Computed values

crystal & symmetry & case & method & mean density of states in a window of roughly ±0.4 eV centred on EF [states/eV per atom] \\
\hline
Ru2Al3 & I4/mmm & As substituting for Ru, 1 in 10 & DFT-r2SCAN & 0.298 \\